According to r2SCAN meta-GGA, CsH2I4Rb in I422 has a volume of 41 Å³/atom.
According to HSE06 hybrid DFT, AuLiTe in F-43m has a volume of 22 Å³/atom.